Calculated properties

OH-terminated amorphous SiO$_{2}$ (4.1 OH nm⁻²), band of the Si-O stretch of OH bonded to Si (mixed with the bend of OH bonded to Si; motion of the slab's own bonds; the higher in wavenumber of 2 such; one mode per cell) at the reacting site after the step O-H* + SiCl4 → O-SiCl3* + HCl, 1.5 nm² surface cell by PBEsol (remark: such values missed their lab check in r2SCAN+rVV10; one small patch, and a learned potential made the glass; another conformer than in r2SCAN+rVV10; the product may have lower forms; less sure, as it couples to atoms that were held) => ν̃_harm 934 1/cm